DFT results

r²SCAN gives La4Mg7Si6 [C2/m] a cell volume per atom of 23.4 Å³/atom. r²SCAN predicts that Na2TmWO4(PO4) [Ibca] has a number of 5d electrons per thulium atom in filled states of 1.2, a VBM-referenced center of mass of the occupied Tm 5d partial DOS of -3.00 eV, a number of 5d electrons per tungsten atom in filled states of 3.2, a VBM-referenced center of mass of the occupied W 5d partial DOS of -3.20 eV, a number of 3p electrons per phosphorus atom in filled states of 1.0 and a VBM-referenced center of mass of the occupied P 3p partial DOS of -4.67 eV. r²SCAN gives LaCu2CmO4 [P-3m1, trigonal] an electron effective mass for density of states calculations of 2.4 m_e, a Nc at 300 K of 9.5e+19 cm^-3, a spacing of the two lowest conduction bands in the spin channel of the CBM of 0.00 eV, a mh of 17 m_e, a mdh* of 11 m_e and a valence-band effective DOS at 300 K of 9.6e+20 cm^-3. r2SCAN with spin–orbit coupling predicts that Rb4Tc6S13 [C2/c] has a magnitude of the valence-band spin splitting of 0.00 meV, a spin-splitting coefficient αVB of 0.00 eV Å, a conduction band spin-splitting energy of 0.00 meV and a spin-splitting parameter α of the conduction band of 0.00 eV Å. r2SCAN+rVV10 gives ordered Cs0.5K0.5BBr4 [P-3, trigonal] an electron effective mass in the ab plane of 1.6 m_e and an effective mass of electrons along the crystallographic c axis of 1.7 m_e. r²SCAN gives U2SbO2 [I4/mmm, tetragonal] a volume magnetization μ0M of 0.60 T and a spin polarization of the density of states at the Fermi level of 100 %. r²SCAN gives Rh5NbTi6 [Immm, orthorhombic] a lightness (L*) of 82, a CIELAB a* (+ red, − green) of -2, a yellowness (b*) of 10 and a chroma C* of 10. r²SCAN gives Ga2PtCa5 [I4/mcm, tetragonal] an electron population outside the atomic regions per formula unit of 0.04.